With PBEsol, we obtain for rock-salt magnesium sulfide a ΔE relative to P42/mnm of -98.19 meV atom⁻¹.